Calculated properties

Sr2EuRuO6 (#14) by r²SCAN => mean electron mass 7.90 m_e
YIn2IO8 (#65) by r²SCAN => mean electron mass 0.34 m_e
NdTeCl (#129) by r²SCAN+rVV10 => mean electron mass 0.38 m_e
TlInSnCl6 (#149) by r²SCAN+rVV10 => mean electron mass 0.97 m_e
C13H10BrN5O8 (#1) by r²SCAN+rVV10 => mean electron mass 3.60 m_e
RbLiPuS3 (P21/m) by r²SCAN+rVV10 => mean electron mass 14.00 m_e
CuInIBr3 (#1) by r²SCAN+rVV10 => mean electron mass 0.41 m_e
Ba2ZnSc(BO3)3 (P-1) by r²SCAN => mean electron mass 0.72 m_e
SrCaMn2O6 (Cmmm) by r²SCAN+U => mean electron mass 0.45 m_e
DyYO2(CN2) (#156) by r²SCAN => mean electron mass 0.78 m_e
K2Cd(CO3)2 (#166) by r²SCAN => mean electron mass 0.60 m_e
Rb2Mg(TeO3)2 (#166) by r²SCAN => mean electron mass 2.30 m_e
La2FeSnO6 (#148) by r²SCAN+U => mean electron mass 0.73 m_e
CsRbNbCl6 (#163) by r²SCAN+rVV10 => mean electron mass 14.00 m_e
K2Mg2Si2O7 (#162) by r²SCAN => mean electron mass 0.43 m_e
In2O(AsO4) (#2) by r²SCAN => mean electron mass 0.63 m_e